{"formula": "Ca-Pd-Ni-Ga compound CaPd2NiGa4", "sg": "No. 166", "case": "(10-10) facet, 4.8 Å thick film", "xc": "DFT-r2SCAN", "WF [eV]": 4.09}
{"formula": "Ta6Co7 μ phase", "case": "(10-11) facet, 8.2 Å thick film", "xc": "DFT-r2SCAN", "WF [eV]": 4.22}
{"formula": "tantalum molybdenum nitride (TaMoN)", "sg": "No. 129", "case": "(101) facet, 8.6 Å thick film", "xc": "DFT-r2SCAN", "WF [eV]": 4.62}
{"formula": "Co3Pd", "case": "(0001) film, about 8 Å thick", "xc": "PBEsol+SOC", "WF [eV]": 5.09}
{"formula": "manganese disilicide", "case": "(001) slab, t ≈ 15 Å, outermost Si atoms replaced with Au", "xc": "DFT (LDA)", "WF [eV]": 5.24}
{"formula": "tantalum cobalt nickel silicide (TaCoNiSi3)", "sg": "No. 160", "case": "(11-20) facet, 3.9 Å thick film", "xc": "DFT-PBEsol", "WF [eV]": 4.56}
{"formula": "TaSn3S4Se4", "sg": "No. 6", "case": "2D form, 1 ML", "xc": "r²SCAN+D3(BJ)", "WF [eV]": 5.55}
{"formula": "YScAgCu", "case": "(110) film, about 10 Å thick, with Lu for the outermost Y", "xc": "DFT-PBEsol", "WF [eV]": 3.51}